First-principles data

Compound & Symmetry & Case & Method & Remark & Result \\
\hline
Si-N bond-breaking reaction in wet etching of silicon nitride by aqueous H$_3$PO$_4$ plus H$_3$O⁺ (cluster model Si(NH$_2$)(OH)$_2$-NHSiH$_3$) & - & 3 extra explicit H2O, [preassociated etchant] = 1 M, associative mechanism & PBE0-D3(BJ)/SMD//B3LYP-D4 & this method missed its lab check & G(reactant complex) − G(separated reactants) at 25 °C -35.9 kJ/mol; ΔG$_{TS1}$ relative to the sum of the isolated reactants (Si–O bond making, T = 25 °C) -11.2 kJ/mol; Gibbs free energy at 25 °C of adduct intermediate Int1 referenced to the infinitely separated reactants -38.7 kJ/mol; Gibbs energy ΔG of transition state 2 (transfer of hydrogen) relative to the infinitely separated reactants at 25 °C -25.3 kJ/mol; ΔG of the second intermediate vs. separated reactants (adduct, 25 °C) -52.9 kJ/mol; G(TS3, Si-N breaking) − ΣG(isolated reactants) at 25 °C -35.2 kJ/mol \\
amorphous Ta2O5 & - & reaction Ta-O + CH3OH → Ta-OCH3 + H-O of one molecule with one Ta-O bond, at one 1.9 Å bond picked for a low transition state, with the attacked Ta bonded to 6 O, and the leaving O to 2 Ta at an angle of 130° to the bond, in the product & r²SCAN+rVV10 & a learned potential made the glass; other bonds change too; the attacked bond doesn't fully break & Ta–O distance for the scissile bond (attacked to departing atom) 2.12 Å; r(Ta_attacked–O_molecule) 2.12 Å; d(O_molecule–H_transferred) 3.34 Å; leaving O–transferred H separation 0.98 Å \\
(2×2)-O/Ru(0001), 0.25 ML in hcp hollow sites & - & band of the C-H stretch of CH2 bonded to C and two Ru (the lower in wavenumber of 2 such; one mode per cell) at the reacting site after the step ZnEt2 → ZnEt* + Et*, cell area 1.0 nm² & r²SCAN+rVV10 & such values missed their lab check in r2SCAN+rVV10; the product may have lower forms & harmonic frequency 2769 cm-1; 0→1 transition wavenumber (Morse oscillator estimate) 2634 cm-1; harmonic wavenumber after deuteration (H → D) 2025 cm-1 \\
AlH$_3$Cl adsorbed on the Al/Ru-terminated RuAl(110) surface & - & - & rev-vdW-DF2 & this method missed its lab check & formation energy relative to Al(s), HCl(g) and H$_2$(g) -3.58 eV \\
amorphous phase of In-Ga-Zn-O with 1:3:6 cation stoichiometry & - & O atom (of a hydroxyl; neighbours Zn at 1.98 Å (which has 4 O), Zn at 2.15 Å (5 O), In at 2.33 Å (6 O); H at 0.983 Å; 0.98 Å from the defect) at interstitial H (charge +1; as a hydroxyl; nearest metals Zn at 2.4 Å, Zn at 2.4 Å, Zn at 2.5 Å, In at 2.8 Å and Ga at 2.8 Å) & LAK with a full core hole on r²SCAN geometries & such values missed their lab check; a learned potential made the glass; includes a lasting rearrangement of the glass & E$_{onset}$(with defect) − E$_{onset}$(without defect) for the same atom's O K-edge absorption 1.91 eV; O K-edge absorption centroid shift relative to the same atom without the defect 0.93 eV \\
amorphous In-Ga oxide (In:Ga = 1:5) & - & O atom (neighbours Ga at 1.87 Å (which has 5 O), Ga at 1.97 Å (4 O), In at 2.03 Å (6 O); 3.56 Å from the defect) at an O vacancy (charge 0; the missing O was bonded to 4 Ga; nearest metals Ga at 1.9 Å, Ga at 1.9 Å, Ga at 2.4 Å, Ga at 2.8 Å and Ga at 3.1 Å) & LAK on r²SCAN geometries & such values missed their lab check; a learned potential made the glass; includes a lasting rearrangement of the glass & nuclear quadrupole coupling constant C_Q of ¹⁷O 4.12 MHz; quadrupole asymmetry parameter η 0.51 \\
uncovered (100) face of copper & - & surface Cu atom (bonded to 8 Cu, and to C and Mo of the adsorbate; 0.1 Å above the adsorbate-free surface's top heavy atom; one of 4 alike) beside reacted Mo(CO)6 (split into C5MoO5 (on Cu) and CO (on Cu)), surface concentration Γ = 0.99 nm⁻² & RPBE ΔSCF on r²SCAN+rVV10 geometries & its lab check passed, but had no case like this; other products may be lower & Cu 2p3/2 core-level binding energy (CLBE, Fermi-level reference, aligned to one measured peak) 932.78 eV; Cu 2p3/2 core-level shift with respect to the substrate line -0.03 eV \\
SiO$_2$ (amorphous, 4.1 surface F per nm²) & - & N atom (bonded to H and 2 C, and to Si of the surface) of intact adsorbed HNMe2, surface concentration Γ = 0.69 nm⁻² & r²SCAN on r²SCAN+rVV10 geometries & one small patch, and a learned potential made the glass; the surface is metastable, as it has a lower form & net Bader charge of the nitrogen atom in the ground state -1.24 e; final-state Bader charge of N, including the core-hole charge -1.25 e; ΔN$_{Bader}$ of the adsorbate (core-hole state minus ground state, overestimates charge transfer) 0.13 \\
interface-adjacent H interstitial at the coherent Al$_{0.25}$Ga$_{0.75}$As/GaAs(001) heterointerface & - & 5.7 Å into the GaAs from interface 1, bonded to 1 As + 1 Ga at charge +1, bonded to 1 Ga at charge -1, Fermi level at the VBM of GaAs, against H2 molecules & r2SCAN meta-GGA & one site in one model; not checked against measurements & formation energy of the +1 charge state 0.99 eV; formation energy of the 0 charge state 1.95 eV \\
ferroelectric orthorhombic hafnium(IV) oxide & - & La on the Hf site, charge +2, spin 3/2, about C1 symmetry, nucleus: O with 3 Hf at 2.08 to 2.30 Å and 1 O at 2.26 Å, 2.79 Å from the atom with the most spin & r²SCAN on HSE06 geometries & a lower, rearranged state exists; the ground state is unsure; the defect's images may have set the spin's place; the electron may be partly the host's own & ¹⁷O nuclear quadrupole coupling e²Qq/h -7.31 MHz; spin density integrated over the atom's Voronoi cell 0.463 electrons \\
cyclo[CH(SiCl$_3$)CHCHCHCH]* → cyclo[CH(SiCl$_2$)CHCHCHCH]* + Cl* step on ZrSi$_2$(021) (Si termination, axes c < a < b) & - & - & harmonic transition-state theory on optB88-vdW//rev-vdW-DF2 & the same calculation in rev-vdW-DF2 missed its lab check on barriers; DFT didn't follow the whole path & base-10 logarithm of the forward reaction rate constant in s⁻¹ at 200 °C -0.9; base-10 logarithm of the forward reaction rate constant in s⁻¹ at 300 °C 1.4; base-10 logarithm of the forward reaction rate constant in s⁻¹ at 400 °C 3.0; log10(k$_{rev}$/s⁻¹) at 300 °C, per site at unit coverages -5.2; log10 of the reaction probability per gas-surface collision at 300 °C -4.8 \\
a free-standing (0001) film of 7 cation layers cut from wurtzite (P63mc) ZnO & - & 2×2 cell, with 2 × (OH⁻ added on the positive face and H⁺ added on the negative face), doped with 1 Ca for Zn per 36 Å² cell, dopants in the outermost cation layer at the polarization's negative face & r²SCAN+rVV10 & not checked against measurements; sensitive to the arrangement of H; the k-mesh can miss a band edge & ionisation potential at the positive polar surface 4.26 eV; ionisation potential at the negatively polarised face 4.64 eV; electron affinity (positive polarization face) 2.99 eV; electron affinity of the negative polar surface 3.37 eV; theoretical E$_g$ (counting any surface states) 1.26 eV \\
TiCpCl3 adsorbed on Si/Ti-terminated C54-TiSi2(131) (axes a < b < c) & - & - & detailed balance with unit sticking on r²SCAN+rVV10//rev-vdW-DF2 & the same calculation in rev-vdW-DF2 missed its lab check on binding energies; some starts fell apart, so it may be short-lived & log10 of the desorption rate constant in s⁻¹ at 200 °C -12.1; log10 of the desorption rate constant in s⁻¹ at 300 °C -6.9; log10 of the desorption rate constant in s⁻¹ at 400 °C -3.3 \\
cubic nickel disilicide & Fm$\bar{3}$m, cubic & Sb on the Si site & r2SCAN meta-GGA & not checked against measurements & solution energy of Sb relative to bulk Sb and bulk Si 2.13 eV \\
C on O's site near the interface of amorphous SiO$_2$ on amorphous InGaZnO$_4$ (model 2) & - & depth in a-InGaZnO$_4$ = 3.4 Å, relative to interface 2 & r2SCAN meta-GGA & one site in one model; one charge is only metastable; the glass itself may hold the carrier; the same calculation in HSE06 missed its lab check & (-1/-2) charge transition level above the VBM of amorphous InGaZnO$_4$ 1.72 eV \\
polar orthorhombic (Pca21) Hf0.25Zr0.75O2 with Ti on 3.12% of the cation sites & - & stress-free, one quasi-random Zr24Hf7TiO64 cell, uniform polarization reversal with oxygen crossing the cation planes, through Pbcm & r²SCAN+rVV10 & not checked against measurements & polarization switching barrier 131.8 meV per formula unit; relative energy of the reversed state (initial state = 0, dopants not redistributed) 0.1 meV per formula unit; P$_s$ along c (ΔP/2) 67.6 μC cm⁻² \\
cubic rocksalt (B1) Al$_{0.75}$Sc$_{0.25}$N with magnesium and silicon substituting 4.17% and 4.17% of the cations, respectively & - & unstressed, disorder represented by a single Al$_{32}$Sc$_{12}$Si$_2$Mg$_2$N$_{48}$ quasirandom cell & r²SCAN+rVV10 & - & average effective coordination number of Si 5.9; average first-shell bond length of Si 1.967 Å; average effective coordination number of N 5.8; average first-shell bond length of N 2.072 Å \\
a-C:H with 36 at.% H (modeled as C$_{96}$H$_{54}$) & - & reaction C=C + NH3 → C(NH2)-CH of one molecule with one C=C bond, lowest obtained in a survey of bonds of the same type & r²SCAN on r²SCAN+rVV10 geometries & barely checked against measurements; the glass is a bond-switching model; probably about 0.2 eV too low, to judge by coupled cluster on molecules & E$_{TS}$ (vs. free gas + empty glass) 1.90 eV \\
a shorted capacitor of wurtzite Al0.67Sc0.33N (0001) between Mo(110) electrodes & - & 8 cation planes thick, ordered alloy with zigzag chains of the rarer cation, bcc Mo strained to fit the film, abrupt single-domain model, with 1/3 N removed and 1/3 O added for each outermost cation at its top interface, polarized away from the top interface, planes counted from the interface that the polarization points away from & r²SCAN+rVV10 & not checked against measurements & out-of-plane polar off-centering of cations relative to anions in cation plane 8 0.55 Å \\
rocksalt lead monoselenide & Fm$\bar{3}$m, cubic & Ir on the Pb site & r²SCAN+rVV10 with HSE06 band edges & this method missed its lab check & max. stable charge state q 1 e; q$_{min}$ (lowest stable charge state) 0.00 e \\
O$_2$* → 2 O* on Cp-precovered Ir(211) (1.6 Cp/nm²) & - & surface cell area 1.82 nm² & rev-vdW-DF2 & this method missed its lab check on clean surfaces' barriers; the clean surface's value is doubtful; the clean surface's cell may differ in width & ΔE$_a$,app (covered − clean), with gas-phase reference states -0.04 eV \\
non-crystalline Ga-Zn oxide of metal composition Ga:Zn = 2:1 & - & Zn atom (with a share of the trapped electrons; neighbours O at 1.95, 1.96 and 2.04 Å; nearest metal Ga at 2.33 Å; 3.9 Å from the defect) at interstitial H (charge -1; as a hydroxyl; nearest metals Zn at 2.3 Å, Ga at 2.4 Å, Zn at 2.9 Å, Ga at 2.9 Å and Ga at 3.1 Å) & LAK on r²SCAN geometries & such values missed their lab check; a learned potential made the glass; metals trap two of the electrons; includes a lasting rearrangement of the glass & nuclear quadrupole coupling constant C_Q of ⁶⁷Zn 21.1 MHz; quadrupole asymmetry parameter η 0.19 \\
an extra Y atom in amorphous SiBCN with 8% H & - & charge +1, mean over cells & r2SCAN meta-GGA & the glass is a bond-switching model; the guest binds to a flaw of the glass in some cells & Bader charge of yttrium (Y) at the beginning of the diffusion hop 2.11 e; net spin moment at the start of migration 0.0 Bohr magnetons; d$_{NN}$(Y) in the initial state of migration 2.26 Å; glass strain energy at the initial minimum of the migration path 2.94 eV \\
hexagonal molybdenum monophosphide & P$\bar{6}$m2, hexagonal & Rh on the P site, rich limits from the elemental reference phases or the onset of spontaneous vacancy formation, neglecting secondary compound phases & optB86b-vdW on r²SCAN geometries & not checked against measurements & solution energy of Rh under Mo-rich conditions, relative to bulk Rh 2.11 eV; solution energy of Rh under P-rich conditions, relative to bulk Rh 3.48 eV \\
non-crystalline Ga-Zn oxide of metal composition Ga:Zn = 1:5 & - & O atom (bonded to 4 Zn; 3.17 Å from the defect) at an O vacancy holding one H (charge +1; as H on metal; the missing O was bonded to 4 Zn; nearest metals Zn at 1.6 Å, Zn at 2.0 Å, Zn at 2.1 Å, Zn at 2.9 Å and Zn at 3.5 Å) & r2SCAN meta-GGA & not checked against measurements; a learned potential made the glass; without the cell's charged background, about 0.2 eV higher per unit of positive charge; with the core hole its sign may differ & initial-state contribution to the O 1s binding energy shift from the average over O atoms in the defect-free film 0.30 eV; initial-state O 1s core-level binding energy shift relative to the same atom in the defect-free structure 0.03 eV \\
first intermediate in the aqueous oxidation of the Si-H bond of Si(SiH3)2(OH)-H (a cluster model of silicon) by peracetic acid with HF & - & 3 further explicit waters, etchant at 1 mol/L, its parts already together, multistep oxidation; at this point: adduct & ωB97M-V/SMD//B3LYP-D4 & - & Wiberg bond order (WBO) of the silicon–hydrogen bond to the leaving group 0.90; partial charge on the central Si from IAO population analysis 0.66 e; IAO atomic charge on the departing H atom -0.15 e \\
gas-phase adduct of CoH(PF$_3$)$_3$ with NH$_3$ preceding oxidative addition to form CoH$_2$(NH$_2$)(PF$_3$)$_3$ & - & total electron spin 0 & ωB97X-D3(BJ) & - & r(N–H) of the scissile bond 1.01 Å; N-H Mayer bond order (bond broken by the reaction) 0.96; d(Co–N) for the bond formed by the reaction 2.03 Å; Mayer bond order of the Co–N bond formed in the reaction 0.51; d(Co–H) for the bond formed by the reaction 2.58 Å; Mayer bond order of the Co–H bond formed in the reaction 0.00 \\
SiBr4 adsorbed on bare monoclinic ZrO2(-111) & - & coverage 0.75 per nm², intact & HSE06-D3//r²SCAN+rVV10 & not checked against measurements; at best metastable, as a reacted form is lower in r2SCAN+rVV10 & energy of adsorption, negative when adsorption is favorable -1.18 eV \\
an O vacancy with added 2 H near the interface of amorphous Al2O3 on amorphous SiO2 & - & 0.5 Å into the amorphous SiO2 from interface 1 & HISS & one site in one model; a metastable level in HSE06; the passivant doesn't stay bonded at the defect; a nearby site is lower; a lower state of another sort isn't counted; includes a wider rearrangement of the stack; the same calculation in HSE06 missed its lab check & (+2/+1) charge transition level above the VBM of amorphous Al$_2$O$_3$ 5.35 eV \\
CaF2 & Fm-3m & interstitial Co, in the lowest form on its migration path & r2SCAN meta-GGA & the supercell may bias an open shell's anisotropy; not checked against measurements & lowest principal value of the force dipole tensor at defect charge q = +1, Fermi level at the top of the valence band (positive when it dilates the crystal) 3.6 eV; median eigenvalue of P$_{ij}$ for q = +1 and E$_F$ = E$_v$ (positive = lattice expansion) 3.6 eV; P$_{max}$(q = +1, E$_F$ = E$_{VBM}$), largest eigenvalue of the elastic dipole tensor (positive = expansion) 9.0 eV \\
BP (F-43m) with O replacing 1.56% of the P atoms (6.7×10²⁰ cm⁻³) & - & neutral dopant in a 3m configuration, repeated periodically, cell clamped at the dopant-free r2SCAN lattice & r2SCAN meta-GGA & not checked against measurements & average linear lattice strain if the cell were allowed to relax -0.142 %; linear lattice strain per unit dopant concentration -2.13 Å³; theoretical strain-only band gap change ΔE$_g$ on doping -0.006 eV \\
double-layer WSSe with AbA BcB stacking order and Se-terminated outer surfaces (planes Se, W, S, S, W, Se) & - & at 2 GPa vertical pressure, sites listed from the bottom up, capitals for anions & optB86b-vdW & not checked against measurements & electrostatic potential offset between vacuum plateaus (top minus bottom) -100.3 mV; rigid-layer shear (C) mode frequency 21.3 cm-1; ω$_{LBM}$ (rigid layers) 37.0 cm-1; energy splitting of the two highest occupied bands at K 109 meV; site-averaged interlayer electrostatic potential difference φ$_{upper}$ − φ$_{lower}$ -99.2 mV \\